{"formula": "InAlBP3", "sg": "Cm", "case": "-1.2% uniaxial strain along [010]", "xc": "r²SCAN", "volume [Å³/atom]": 18}
{"formula": "PdSe₂Br₆", "sg": "P-1", "xc": "r2SCAN+D3(BJ)", "remark": "without LO-TO splitting", "highest zone-center phonon frequency [cm-1]": 278}
{"formula": "CdMgSrH₆", "sg": "P312", "xc": "GGA-PBEsol", "mean electron effective mass [m_e]": 0.45}
{"formula": "Cu₄BaAs₂", "sg": "Cmmm", "case": "under 5 GPa pressure", "xc": "OFR2", "density of states within about 0.2 eV of the Fermi level [states/eV per atom]": 0.383}
{"formula": "Sn₂Au₂Ba", "sg": "P2₁/m", "xc": "r²SCAN", "remark": "without LO-TO splitting", "highest zone-center phonon frequency [cm-1]": 148}
{"formula": "Hg₅S₃Te₂", "sg": "Imm2", "case": "lattice parameters set to Cd₅S₃Te₂ values", "xc": "HSEsol", "theoretical band gap [eV]": 0.0}
{"formula": "AlIn₃As₂Sb₂", "sg": "Pmm2", "case": "+3% [010] uniaxial strain", "xc": "GGA-PBEsol", "energy relative to the unstrained cell [meV/atom]": 5.492, "uniaxial stress, positive in tension [GPa]": 1.945}
{"formula": "GaCo₂LiO₄", "sg": "I-42m", "xc": "HSE", "lowest optical phonon at the zone centre (negative if imaginary) [cm⁻¹]": 179.8}